Simulation summary

Ga$_2$Sc$_3$InN$_6$ [Cm] was studied in DFT (PBEsol), where its mean nearest-neighbour (NN) distance of gallium for a coordination number of 6 equals 2.184 Å.
Within DFT (PBE), NbMn$_2$Al [Fm$\bar{3}$m] is found to have a density of states within about 0.2 eV of the Fermi energy of 0.760 states/eV per atom, a mean carrier speed at the Fermi energy of 2.288 10⁵ m/s, a spin polarisation of the electronic states near the Fermi level of -97.39 % and a largest local magnetic moment (spin contribution) of 1.179 μB.
Within rev-vdW-DF2, WTiMoS$_6$ [P3m1] is found to have a stiffness matrix element C33 of 55.77 GPa, a stiffness matrix element C44 of 16.03 GPa and a Hill-averaged Poisson ratio of 0.243.
N replacing O (NO) (next to 2 La, 2 Lu and 1 Y) in La$_2$YLuO$_6$ [Pm] (1-in-24 replacement) was studied in HSE06 hybrid DFT (remark: doubtful), where its theoretical largest spacing between adjacent energy levels near the Fermi level equals 2.317 eV.